Calculated properties

Compound; Symmetry; System; Functional; Calculated VBM–CBM gap [eV]; lab value
delafossite LaCuO2; -; -; LDA; 2.38; -
tetragonal Al1 In1 P2; P-4m2; -; PBE; 1.55; Al0.5In0.5P (alloy, F-43m): smallest direct gap 2.61 eV (film, 6e+17 carriers per cm³, p-type cladding layer in laser structure, photoreflectance)
alpha-Sn; -; at p = 4 GPa; AM05; 0.00; Sn (α, Fd-3m) at ambient pressure: band gap 0.0 eV (0 K)
tetragonal C2 Hf1 Ta1; P4/mmm; -; revPBE; 0.00; -